crystal	space group	system	method	remark	result
In2B2PAs3	Cm	(010) surface, 3.7 Å film	r2SCAN meta-GGA	-	mean distance to the nearest neighbour 2.120 Å; distance between the film's outermost nuclei 3.528 Å; shortest distance between two atoms 1.924 Å
Ir₂O₂F₃	C2/c	-	DFT-LDA	doubtful: it includes the strain energy of another functional's geometry	energy of formation -1.4 eV per atom
beta′-molybdenum trioxide	P2₁/c	cobalt on the molybdenum site (site 1 of 2), 1 in every 8 substituted	PBEsol+DMFT	-	largest lasting moment of a d shell in the paramagnet 2.193 μB; largest instantaneous moment of a d shell 2.572 μB
orthorhombic potassium cyanide	Pmmn	oxygen on the nitrogen site, 1 in every 8 substituted	HSE06 hybrid DFT	-	lattice constant a 4.217 Å; lattice constant b 6.160 Å; lattice constant c 5.307 Å; mean distance from the doped site to its nearest neighbour 1.207 Å; change in volume per atom -0.685 %
Al₂Nb₂Ti₃C₃	R3̄m	-	WC	-	density of states within about 0.4 eV of the Fermi level 0.361 states/eV per atom
Co₃U	C2/m	-	r2SCAN meta-GGA	-	lattice constant a 8.192 Å; lattice constant b 4.730 Å; lattice constant c 8.407 Å
ScRbGeBr₆(112̄0) slab	P312	slab thickness = 3.5 Å	r2SCAN meta-GGA	-	ionization potential 6.4 eV
Sn₃Au₄Sb	Pmm2	-	DFT (PBEsol)	-	volume 22 Å³ per atom
Ni₂W(101̄0) slab	P6/mmm	slab thickness = 3.5 Å	DFT (PBEsol)	-	net moment 0.5 μB per atom
SnMnCuSe₄	Imma	-	HSE06 hybrid DFT	-	density of states within about 0.4 eV of the Fermi level 0.194 states/eV per atom; spin polarisation near the Fermi level 63.03 %; largest spin moment on one atom 4.041 μB
manganese mononitride(1 1 0) slab	I4/m	slab thickness = 15.8 Å	r2SCAN meta-GGA	-	density of states within about 0.2 eV of the Fermi level 0.680 states/eV per atom
Rb2ReI6	Fm-3m	(111) surface, 19.4 Å film	HSE12	not the ground state	calculated band gap 2.5 eV
La₄O	R3̄m	yttrium on the lanthanum site (12-fold site), 1 in every 28 substituted	DFT (PBEsol)	-	lattice constant a 7.199 Å; lattice constant c 8.846 Å; mean distance from the doped site to its 12 nearest neighbours 3.605 Å; change in volume per atom -0.047 %
AgAu₃La₄	Pm	-	HISS	-	density of states within about 0.4 eV of the Fermi level 0.652 states/eV per atom
Sc₅Se₄S(0 1 0) slab	Immm	slab thickness = 5.3 Å	r2SCAN meta-GGA	-	mean distance to the nearest neighbour 2.671 Å; distance between the film's outermost nuclei 3.469 Å; shortest distance between two atoms 2.565 Å
ZrSiSe₄	I4₁/a	-	PET-OMat-S (machine-learned potential)	-	volume 23 Å³ per atom
MgBeSn2P4	I-4	-	SevenNet-0 (machine-learned potential)	-	energy of formation -0.3 eV per atom
Al₂CuAu₄Mg(101̄0) slab	R3̄m	slab thickness = 6.4 Å	HSE06 hybrid DFT	doubtful: the cells may differ in a second way, such as a distortion that only some of them made, so their differences needn't come from the stated change	work function 4.4 eV
Sr2SiGeH12	R-3m	-	WC	doubtful: it includes the strain energy of another functional's geometry	energy of formation -0.2 eV per atom
WPtAl	I-4m2	-	HSEsol	-	density of states within about 0.4 eV of the Fermi level 0.344 states/eV per atom
Os₂TaMg	P4/mmm	-	DFT (PBEsol)	-	volume 15 Å³ per atom
Ga₄In₂BP₇	Cm	lead on the indium site (site 2 of 2), 1 in every 4 substituted	SCAN+rVV10	doubtful: it includes the strain energy of another functional's geometry	substitution energy 2.0 eV
In₂Ni₆N	Fm3̄m	neutral indium-site vacancy, supercell of 36 atoms	DFT-LDA	doubtful: the average over energy may be far from the value at the Fermi level itself, and can even change the other way	density of states within about 0.4 eV of the Fermi level 0.647 states/eV per atom
MgBeSi2As4	I-4	-	HSE06 hybrid DFT	-	calculated widest gap near the Fermi level 1.839 eV; calculated gap between filled and empty levels 1.839 eV